Computed values

GGA-PBEsol gives trigonal NbHf3C2Si2 in #156 a resistivity ρ at 300 K of 34.8 μΩ·cm.
GGA-PBEsol gives Zr4B2SbS in P-6m2 (remark: doubtful) a resistivity ρ at 300 K of 30.9 μΩ·cm.
GGA-PBEsol gives Al5Ge in Cmmm a resistivity ρ at 300 K of 6.4 μΩ·cm.
r²SCAN predicts that tetragonal Cu2RhW in #123 has a resistivity ρ at 300 K of 40.2 μΩ·cm.
GGA-PBEsol gives rhombohedral HfTiN2 in #166 a resistivity ρ at 300 K of 16.8 μΩ·cm.
r²SCAN predicts that tetragonal Mo3Nb2W in #123 has a resistivity ρ at 300 K of 4.9 μΩ·cm.
GGA-PBEsol gives orthorhombic NiPt2Ge in #69 (remark: doubtful) a resistivity ρ at 300 K of 41.6 μΩ·cm.
GGA-PBEsol gives tetragonal Ga2ZnTa in #123 a resistivity ρ at 300 K of 20.6 μΩ·cm.
r²SCAN gives rhombohedral ZrHfCN in #160 a resistivity ρ at 300 K of 12.1 μΩ·cm.
GGA-PBEsol gives trigonal Ta3HfC2N2 in #156 a resistivity ρ at 300 K of 44.6 μΩ·cm.
r²SCAN gives cubic Cu2P in #225 a resistivity ρ at 300 K of 7.4 μΩ·cm.
GGA-PBEsol gives tetragonal AlCu2Pt in #123 a resistivity ρ at 300 K of 9.7 μΩ·cm.
GGA-PBEsol gives tetragonal TaGe2 in #139 (at the lattice parameters of MoGe2) a resistivity ρ at 300 K of 8.0 μΩ·cm. Experiment gives unstrained TaGe2 (P6222) a resistivity of 70.5 μΩ cm (298 K).
GGA-PBEsol gives tetragonal NiCuW2 in #123 a resistivity ρ at 300 K of 19.9 μΩ·cm.
GGA-PBEsol predicts that orthorhombic ZnRhPt2 in #25 has a resistivity ρ at 300 K of 28.2 μΩ·cm.
GGA-PBEsol predicts that trigonal Ta2Nb2TiN5 in #156 (at the lattice parameters of TiNb2Mo2N5) has a resistivity ρ at 300 K of 29.8 μΩ·cm.